Simulation summary

[PBE+D3] ordered InTe0.5Se0.5 (space group R3m, rhombohedral) (remark: doubtful: it includes the strain energy of another functional's geometry): formation energy = -0.42 eV/atom
[DFT (r2SCAN)] ordered In0.75Ga0.25P (space group Cm, monoclinic), (010) face, 8.2-Å-thick slab: surface energy σ = 0.71 J/m^2
[DFT (r2SCAN)] Ge2Si7C3 (space group Cm, monoclinic), substitutional In impurity at the Ge site (InGe) (4-fold site), sublattice concentration 1/6: energy of substitution = 1.32 eV
[DFT (r2SCAN)] zircon-type yttrium arsenate (space group I41/amd, tetragonal): computed band gap = 4.72 eV
[DFT (PBE)] bismuth niobate (space group P2/c, monoclinic), (010) face, 11.5-Å-thick slab: ionization potential (IP) = 7.01 eV
[DFT (PBEsol)] KFeCl3 (space group Pnma, orthorhombic), (001) face, 14.2-Å-thick slab: electron affinity = 4.04 eV
[DFT (PBEsol)] La4O4SSe (space group P2/m, monoclinic): lattice constant a = 6.984 Å, length of lattice vector b = 4.030 Å, c-axis lattice parameter = 6.985 Å, mass per unit volume = 6.171 g/cc, nearest-neighbor distance averaged over all atoms = 2.520 Å, avg. distance from S to its 6 NNs = 3.044 Å
[DFT (PBEsol)] ordered W0.5Mo0.5C (space group Pmm2, orthorhombic): lattice constant a = 2.820 Å, length of lattice vector b = 2.897 Å, c-axis lattice parameter = 5.018 Å
[EAM (force field)] L12 Pd3Au (space group Pm-3m): mean atomic volume = 15.3 Å³ per atom
[DFT (LDA)] Zn5CdW2N8 (space group P1) (remark: doubtful: it includes the strain energy of another functional's geometry): mixing enthalpy with respect to Pmn21 Zn3WN4 and Pmn21 Cd3WN4 = 11.34 meV/atom
[DFT (PBE)] LaAlTa2O8 (space group Cm, monoclinic): computed band gap = 3.39 eV
[DFT (PBE)] GaAlO3 (space group R32), Sn substituting for Ga, 1 in 8: lattice constant a = 5.000 Å, c-axis lattice parameter = 13.46 Å, ⟨dNN⟩ (dopant site, 6-fold coordination) = 2.175 Å, volume change per atom = 3.070 %
[DFT (LDA)] InScO3 (space group C2/m, monoclinic), (100) face, 11.5-Å-thick slab: electron affinity = 4.57 eV
[DFT (PBE)] ordered Ga0.75Al0.25N (space group P3m1, trigonal), (11-20) face, 6.4-Å-thick slab: nearest-neighbor distance averaged over all atoms = 1.873 Å, film thickness measured between the outermost atomic centers = 4.885 Å, shortest nearest-neighbor distance = 1.798 Å
[r²SCAN+D3(BJ)] Li2VAlO4 (space group Pmmn, orthorhombic), (100) face, 8.1-Å-thick slab: max. atomic spin moment ms = 1.447 Bohr magnetons
[MACE-MPA-0 (machine-learned potential)] In2PSb (space group R-3m): lowest zone-centre optic mode frequency (negative when imaginary) = 56.91 cm⁻¹
[DFT (PBE)] TaNb2VO8 (space group P-1, triclinic): net spin moment = 0.29 μ_B/atom
[SCAN] Zr2CN (space group R-3m, rhombohedral): electronic DOS in a window of about ±0.4 eV centered on the Fermi energy = 0.238 states/eV per atom
[DFT (PBEsol)] Ni3Ga, (111) film, t ≈ 8 Å, outermost Ga atoms replaced with Si: nearest-neighbor distance averaged over all atoms = 2.425 Å, thickness d from the bottommost to the topmost atom = 6.015 Å, distance from a substituent to the closest unsubstituted atom of the slab = 2.392 Å
[MACE-MPA-0 (machine-learned potential)] ordered Hf0.5Ti0.5O2 (space group C2/m, monoclinic): mean atomic volume = 13.6 Å³ per atom
[PBE+D4] Al4AsPSb2 (space group Pm, monoclinic): CBM effective mass = 0.34 m0
[AM05] Cu2AlGaS4 (space group P-3m1, trigonal), neutral Al-site vacancy (VAl), 32-atom host supercell, chemical potentials taken from the elemental phases (remark: doubtful: it includes the strain energy of another functional's geometry): E_form = 5.24 eV
[DFT (PBEsol)] CdHgZnTe3 (space group Imm2), (010) surface, 4.5 Å film: surface energy σ = 0.21 J/m^2
[vdW-DF-C09] Li3Al2GaO6 (space group C2/m, monoclinic), (010) face, 12.8-Å-thick slab (remark: doubtful: it includes the strain energy of another functional's geometry): surface energy σ = 2.52 J/m^2